Computed values

Compound; Symmetry; Case; Theory; Result
BaSr4O5; C2/m; (010) surface, 5.5 Å film; HSE06; calculated band gap 2.1 eV
Cd3SSe2; Cc, No. 9; (010)-oriented surface, 12.7 Å film; HISS; calculated smallest direct gap 2.477 eV
Bi2InS4I; C2/m, No. 12; (010)-oriented surface, 5.9 Å film; HSE06; electron affinity 4.0 eV
Pt3SnSeS7; Cm, No. 8; neutral S vacancy defect (VS) (site 4 of 7), 24-atom cell; r2SCAN+D3(BJ); "calculated widest gap near the Fermi level 0.418 eV; calculated gap between filled and empty levels 0.418 eV"